First-principles data

formula, symmetry, theory, ε1 at 633 nm, imaginary part of the dielectric function at 633 nm
intermetallic Nb6VMo, I4/mmm, r²SCAN, -3.6, 22
La6IrZn5, Cmmm, r²SCAN, -3.1, 23
Sc6Se5S, C2/m, r²SCAN, -4.7, 7.3
PdTe, R-3m, r²SCAN+rVV10, -17, 12
intermetallic Hf2Pd9In, P4/mmm, r²SCAN, 14, 37
intermetallic SrIn7, Fm-3m, r²SCAN, -33, 15
intermetallic ScHfCo2, P4/mmm, r²SCAN, 9.3, 14
intermetallic MoPd4Au, Pmmm, r²SCAN, -8.8, 36
intermetallic YIrGaAl4, P4/mmm, r²SCAN, 3.1, 17
ThCuAsO, P4/nmm, r²SCAN, 20, 11
lanthanum nickel arsenide (La5Ni2As), I4/mcm, r²SCAN, -2.6, 17
scandium nickel phosphide (Sc2NiP2), P63/mmc, r²SCAN, 5.9, 9.9
CaLaNi6Pd2B2, P6/mmm, r²SCAN, 1.8, 21
intermetallic TiRhPdSn, I-4m2, r²SCAN, 10, 20
Sc4SnN2S, P-6m2, r²SCAN, 1.4, 11
intermetallic MgZr6Zn23, Fm-3m, r²SCAN, 0.26, 21